{"formula": "KMo2AgC2", "sg": "No. 187", "case": "neutral vacant carbon site (Va_C), 24-atom cell", "xc": "DFT (PBE)", "density of states within about 0.4 eV of the Fermi level [states/eV per atom]": 0.679}